DFT results

formula; symmetry; functional; net magnetic moment μ [μB per atom]
orthorhombic CaYMn2O6; Pmc2_1; r2SCAN+U; 0.7
tetragonal Nb5Fe; P4/mmm; r2SCAN meta-GGA; 0.0
trigonal AgIrVO6; P-31c; r2SCAN meta-GGA; 0.0
orthorhombic Zr4NiRu3; Pmmm; r2SCAN meta-GGA; 0.0
tetragonal SrCaCu2F8; I-4; r2SCAN+U; 0.0
monoclinic FeRu2(CO)6Cl6·2H2O; P2_1/c; r2SCAN+U+rVV10; 0.1
rhombohedral Ba2RuIrO6; R-3m; r2SCAN meta-GGA; 0.0
orthorhombic FePd3Cu; Cmcm; r2SCAN meta-GGA; 0.8